Calculated properties

DFT-r2SCAN predicts that tetragonal La₅Ru₂Ag in I4/mcm, No. 140 has a R(450 nm) of 55 %, a R(550 nm) of 59 %, a R(633 nm) of 62 % and a R(650 nm) of 62 %.
DFT-r2SCAN predicts that LiMnNiGe in F-43m has a R(450 nm) of 41 %, a R(550 nm) of 43 %, a R(633 nm) of 39 % and a R(650 nm) of 39 %.
DFT-r2SCAN gives Ce3Sn in Pm-3m a R(450 nm) of 55 %, a R(550 nm) of 57 %, a R(633 nm) of 56 % and a R(650 nm) of 57 %.
DFT-r2SCAN predicts that rhombohedral ScVMn₄ in R3m, No. 160 has a R(450 nm) of 52 %, a R(550 nm) of 57 %, a R(633 nm) of 57 % and a R(650 nm) of 56 %.
DFT-r2SCAN predicts that orthorhombic SrMg₅Ag₂ in Immm, No. 71 has a R(450 nm) of 74 %, a R(550 nm) of 76 %, a R(633 nm) of 78 % and a R(650 nm) of 78 %.
DFT-r2SCAN predicts that Ba3CaPt in Pm-3m has a R(450 nm) of 21 %, a R(550 nm) of 59 %, a R(633 nm) of 63 % and a R(650 nm) of 65 %.
DFT-r2SCAN predicts that tetragonal Ba₂Pt₄ZnGe₃ in P-4m2, No. 115 has a R(450 nm) of 42 %, a R(550 nm) of 54 %, a R(633 nm) of 53 % and a R(650 nm) of 54 %.
DFT-r2SCAN gives Ti5Ru4Rh in P4/mmm a R(450 nm) of 61 %, a R(550 nm) of 56 %, a R(633 nm) of 56 % and a R(650 nm) of 56 %.
DFT-r2SCAN predicts that orthorhombic BaPd₄As₂ in Cmmm, No. 65 has a R(450 nm) of 43 %, a R(550 nm) of 45 %, a R(633 nm) of 44 % and a R(650 nm) of 44 %.
DFT-r2SCAN predicts that tetragonal MgIn₂Ga₉ in P4/mmm, No. 123 has a R(450 nm) of 89 %, a R(550 nm) of 88 %, a R(633 nm) of 87 % and a R(650 nm) of 87 %.
DFT-r2SCAN gives monoclinic MgAu₂Ge in P2₁/m, No. 11 a R(450 nm) of 70 %, a R(550 nm) of 69 %, a R(633 nm) of 64 % and a R(650 nm) of 63 %.
DFT-r2SCAN gives orthorhombic Y₃Ag₂Al₃ in Cmcm, No. 63 a R(450 nm) of 39 %, a R(550 nm) of 52 %, a R(633 nm) of 55 % and a R(650 nm) of 55 %.